We ran r2SCAN+rVV10 on polar orthorhombic (Pca21) HfO2 with La on 6.25% of the cation sites and compensating vacancies on 1.56% of the O sites, with the dopants filling adjacent cation planes in turn, normal to the polar phase's b axis (uniform P → −P switching, O through the cation planes via Pbcm, unstressed Hf30La2O63 cell) and found that its mean displacement of the anion sublattice relative to the cation sublattice is 0.699 Å and its average dynamical charge per anion along the switching path is -2.05 e.